Benchmark for Tl3SiTe3 (P-1)

### Density
| source | value | notes |
|---|---|---|
| r2SCAN | 6.93 g/cm³ | calculated |
| r2SCAN+rVV10 | 7.29 g/cm³ | calculated |
| lab | 7.37 g/cm³ | triclinic, X-ray density from lattice parameters |